DFT results

WC run on Ga8 N3 P3 Sb2 (#6), neutral N self-interstitial, 32-atom cell, chemical potentials of the pure elements (remark: doubtful: it includes the strain energy of another functional's geometry) finished: formation energy = 0.82 eV
r²SCAN run on ordered Ga0.5Al0.5As0.25Sb0.75 (#6), Pb atom occupying a Ga lattice site (site 4 of 4), 1 out of 8 finished: lattice constant a = 8.702 Å, lattice constant b = 4.290 Å, lattice constant c = 12.07 Å, mean distance from the doped site to its 4 nearest neighbours = 2.876 Å, change in volume per atom = 2.329 %